compound & symmetry & system & method & remark & conduction-band effective mass [m_0] \\
\hline
Rb3KF4 & Pm-3m & - & GGA-PBEsol & - & 0.48 \\
Ruddlesden-Popper Sr$_2$TiO$_4$ & - & under biaxial strain of -1% in the (001) plane & WC & doubtful & 0.56 \\